| compound | space group | case | functional | remark | result |
|---|---|---|---|---|---|
| m-hafnium oxide | - | (Mg_{Hf} + N_{O}) complex, charge +2, spin 1/2, on the O site with 3 Hf at a mean 2.08 Å, about C1 symmetry, nucleus: O with 1 N at 1.36 Å and 2 Hf at 2.15 to 2.26 Å, 1.36 Å from the atom with the most spin | PBEsol on HSE06 geometries | - | ¹⁷O isotropic hyperfine coupling constant -4.71 MHz; electron–nuclear dipolar coupling constant T for ¹⁷O (A∥ = A_iso + 2T) -24.0 MHz; ¹⁷O quadrupolar coupling constant CQ -10.8 MHz; net spin within the atom's Voronoi cell 0.143 electrons |
| α-quartz silica | #154 | (C_{O} + P_{Si}) complex, charge 0, spin 1/2, about C1 symmetry, nucleus: O with 2 Si at 1.60 to 1.62 Å, 2.77 Å from the atom with the most spin | r²SCAN on HSE06 geometries | in a test radical the isotropic part was over 25% off the all-electron value | ¹⁷O isotropic hyperfine coupling constant -1.88 MHz; electron–nuclear dipolar coupling constant T for ¹⁷O (A∥ = A_iso + 2T) -1.09 MHz |
| rutile (titanium dioxide) | - | V_{Ti}, charge -3, spin 1/2, about C1 symmetry, nucleus: O with 3 Ti at 1.94 to 2.00 Å, 2.45 Å from the atom with the most spin | PBEsol on HSE06 geometries | this charge is never the stable one | ¹⁷O isotropic hyperfine coupling constant -16.1 MHz; electron–nuclear dipolar coupling constant T for ¹⁷O (A∥ = A_iso + 2T) -25.0 MHz; ¹⁷O quadrupolar coupling constant CQ 1.58 MHz; net spin within the atom's Voronoi cell 0.159 electrons |
| sinoite (disilicon dinitride oxide) | - | V_{Si}, charge -1, spin 1/2, about C1 symmetry, nucleus: O with 2 Si at 1.62 to 1.63 Å, 2.64 Å from the atom with the most spin | DD-PBE0 on HSE06 geometries | this charge is never the stable one | ¹⁷O isotropic hyperfine coupling constant -7.20 MHz; electron–nuclear dipolar coupling constant T for ¹⁷O (A∥ = A_iso + 2T) -6.11 MHz; ¹⁷O quadrupolar coupling constant CQ -5.29 MHz; net spin within the atom's Voronoi cell 0.032 electrons |
| HfSiO4 (hafnium silicate) | #141 | H_{i}, charge 0, spin 1/2, about C2 symmetry, nucleus: O with 1 Si at 1.63 Å and 2 Hf at 2.12 to 2.26 Å, 2.49 Å from the atom with the most spin, mean of 2 alike | DFT-HSE06 | this charge is never the stable one | ¹⁷O isotropic hyperfine coupling constant -5.85 MHz; electron–nuclear dipolar coupling constant T for ¹⁷O (A∥ = A_iso + 2T) -2.74 MHz; net spin within the atom's Voronoi cell 0.014 electrons; s-orbital spin population in the atom's PAW sphere 0.001 electrons; p-projected spin magnetization within the atom's PAW sphere 0.011 electrons |
| wurtzite ZnO | P63mc | N on O's site, charge +1, spin 1, about C1 symmetry, nucleus: O with 4 Zn at 1.95 to 1.99 Å, 3.17 Å from the atom with the most spin | r²SCAN on HSE06 geometries | this charge is never the stable one; in a test radical the isotropic part was over 25% off the all-electron value | ¹⁷O isotropic hyperfine coupling constant -3.09 MHz; electron–nuclear dipolar coupling constant T for ¹⁷O (A∥ = A_iso + 2T) -3.94 MHz |
| InGaZnO4 (IGZO) | #10 | (Sn_{Ga} + O_{i}) complex, Ga and Zn ordered in rows, charge 0, spin 1/2, about C1 symmetry, nucleus: O with 1 Ga at 1.96 Å and 3 In at 2.14 to 2.32 Å, 2.38 Å from the atom with the most spin | DFT-HSE06 | this charge is never the stable one | ¹⁷O isotropic hyperfine coupling constant -31.0 MHz; electron–nuclear dipolar coupling constant T for ¹⁷O (A∥ = A_iso + 2T) -15.7 MHz; ¹⁷O quadrupolar coupling constant CQ -1.48 MHz; η 0.46; net spin within the atom's Voronoi cell 0.089 electrons; s-orbital spin population in the atom's PAW sphere 0.004 electrons |
| β-gallium oxide | - | (N_{O} + N_{O}) complex, charge -1, spin 1/2, on the O site with 3 Ga at a mean 1.87 Å and the O site with 3 Ga at a mean 1.87 Å, about C2h symmetry, nucleus: O with 3 Ga at 1.86 to 1.94 Å, 3.07 Å from the atom with the most spin, mean of 4 alike | DD-PBE0 on HSE06 geometries | this charge is never the stable one | ¹⁷O isotropic hyperfine coupling constant -1.37 MHz; electron–nuclear dipolar coupling constant T for ¹⁷O (A∥ = A_iso + 2T) -1.10 MHz; ¹⁷O quadrupolar coupling constant CQ 5.24 MHz; net spin within the atom's Voronoi cell 0.005 electrons |
| HfZrO4 (HZO) | #7 | Si_{Hf}, polar orthorhombic phase, Hf and Zr in alternate (001) planes, charge +1, spin 1/2, about C1 symmetry, nucleus: O with 1 Si at 1.62 Å, 1 Zr at 2.33 Å and 1 Hf at 2.35 Å, 2.95 Å from the atom with the most spin | r²SCAN on HSE06 geometries | in a test radical the isotropic part was over 25% off the all-electron value | ¹⁷O isotropic hyperfine coupling constant -4.10 MHz; electron–nuclear dipolar coupling constant T for ¹⁷O (A∥ = A_iso + 2T) -2.98 MHz |
| bixbyite indium oxide | #206 | (Zn_{In} + V_{In}) complex, charge -1, spin 1/2, on the In site with 6 O at a mean 2.18 Å and the In site with 6 O at a mean 2.19 Å, about C1 symmetry, nucleus: O with 4 In at 2.16 to 2.26 Å, 3.62 Å from the atom with the most spin | DD-PBE0 on HSE06 geometries | - | ¹⁷O isotropic hyperfine coupling constant -4.79 MHz; electron–nuclear dipolar coupling constant T for ¹⁷O (A∥ = A_iso + 2T) -2.79 MHz; ¹⁷O quadrupolar coupling constant CQ -1.11 MHz; net spin within the atom's Voronoi cell 0.014 electrons |
| monoclinic zirconia | #14 | La_{Zr}, charge 0, spin 1/2, about C1 symmetry, nucleus: O with 2 Zr at 2.05 to 2.12 Å, 1 O at 2.10 Å and 1 La at 2.37 Å, with the most spin | DFT-HSE06 | a lower, rearranged state exists | ¹⁷O isotropic hyperfine coupling constant -56.7 MHz; electron–nuclear dipolar coupling constant T for ¹⁷O (A∥ = A_iso + 2T) -80.6 MHz; ¹⁷O quadrupolar coupling constant CQ -8.20 MHz; η 0.29; net spin within the atom's Voronoi cell 0.490 electrons; s-orbital spin population in the atom's PAW sphere 0.010 electrons |
| periclase (magnesium oxide) | - | O_{i}, charge -1, spin 1/2, about D3d symmetry, nucleus: O with 6 Mg at 2.00 to 2.25 Å, 2.47 Å from the atom with the most spin, mean of 6 alike | r²SCAN on HSE06 geometries | this charge is never the stable one; in a test radical the isotropic part was over 25% off the all-electron value | ¹⁷O isotropic hyperfine coupling constant -9.11 MHz; electron–nuclear dipolar coupling constant T for ¹⁷O (A∥ = A_iso + 2T) -2.66 MHz |